monoclinic AsFCl2 (space group Cm, monoclinic), at 6 GPa by SevenNet-0+D3(BJ) (machine-learned potential) (remark: doubtful: it relaxed to a cell whose proportions differ from the given one's by over 8%; without LO-TO splitting) => highest-frequency Γ mode without LO–TO splitting 489 cm⁻¹